Task: estimate the r2SCAN result for interstitial H near the HfO2/GaAs(110) interface (0.2 Å into the GaAs from interface 2, the lower (110) face of GaAs against HfO2, bonded to 1 O at charge +1, bonded to 2 Hf at charge -1) (remark: one site in one model; shallow levels aren't counted; its depth differs with its charge).
Answer: stable charge with the Fermi level at the VBM of GaAs 1 e and stable charge with the Fermi level at the CBM of GaAs -1 e